BEEF-vdW gives CaAu2Sn2 in P21/m a ΔEf of -0.42 eV/atom.
AM05 predicts that AgNi4Sb in #12 (remark: doubtful: it includes the strain energy of another functional's geometry) has a ΔEf of 0.01 eV/atom.